* ordered OsGe0.25Si0.75 in R-3m, (11-20) surface plane: RPBE Ead of C using RPBE 2.06 eV